At the HSE06+BSE level, anatase-type zirconium dioxide shows a binding energy of the lowest direct exciton of 0.514 eV, an energy of the lowest bright exciton of 5.304 eV and a refractive index at 589 nm with excitons of 2.149. Experimentally, ZrO2 (phase not stated) has a refractive index of 2.05.